{"formula": "S-substituted Σ5 (310)[001] STGB (Al site) of CsCl-type RuAl", "case": "number of solute atoms per unit GB area = 1.18 nm⁻²", "xc": "DFT (PBEsol)", "remark": "not checked against measurements", "E_seg at the most stable site vs. the same site type in bulk RuAl (negative if bound) [eV]": -0.83}